Ir6Zn5Si in Immm / r2SCAN / L* value 71 / CIELAB a* -1 / b* (CIELAB color) -3 / C* value in CIELAB color space 4
Fe2 Nb1 Pt1 in P4/mmm / r2SCAN / L* value 83 / CIELAB a* -1 / b* (CIELAB color) 1 / C* value in CIELAB color space 1
Hf1 Mo1 Rh1 Zr1 in P4mm / r2SCAN / L* value 78 / CIELAB a* 4 / b* (CIELAB color) 3 / C* value in CIELAB color space 5
Co1 Mn1 O6 Sr2 in I4/mmm / r²SCAN+U / L* value 59 / CIELAB a* 1 / b* (CIELAB color) 0.00 / C* value in CIELAB color space 1
Sc4PtGa3 in P4/mmm / r2SCAN / L* value 80 / CIELAB a* 0.00 / b* (CIELAB color) 3 / C* value in CIELAB color space 3
As2 Cr1 Zr1 in P3̄m1 / r2SCAN / L* value 69 / CIELAB a* 3 / b* (CIELAB color) -3 / C* value in CIELAB color space 4
Ba2 Bi1 N1 Rh1 in P4/mmm / r²SCAN+rVV10 / L* value 73 / CIELAB a* -2 / b* (CIELAB color) 8 / C* value in CIELAB color space 8
Ba2 In1 Pd6 Sb1 in R3̄m / r2SCAN / L* value 76 / CIELAB a* 0.00 / b* (CIELAB color) 1 / C* value in CIELAB color space 1